Computed values

InGa3P3Sb (Pm) was studied in MACE-MPA-0 (machine-learned potential), where its heat of formation equals -0.25 eV/atom. Within PBEsol, W2IrPt (P4/mmm) is found to have a heat of formation of -0.27 eV/atom. MgGaAsO (Pca21) was studied in LDA, where its heat of formation equals -1.42 eV/atom. Within MACE-MPA-0 (machine-learned potential), VWRhAg (Pmmm) (remark: doubtful: it relaxed to a cell whose proportions differ from the given one's by over 8%) is found to have a heat of formation of 0.25 eV/atom.